{"compound": "a free-standing (010) film of 6 cation layers cut from polar orthorhombic (Pca21) Hf0.5Zr0.5O2", "system": "polar axis c, Hf and Zr in alternate planes, with 3 H2O taken up on each face per 27 Å² cell", "method": "r2SCAN+rVV10", "remark": "not checked against measurements", "total energy referenced to the bulk monoclinic (P21/c) crystal and isolated H2O molecules at T = 0 K [meV per cation]": -112.5}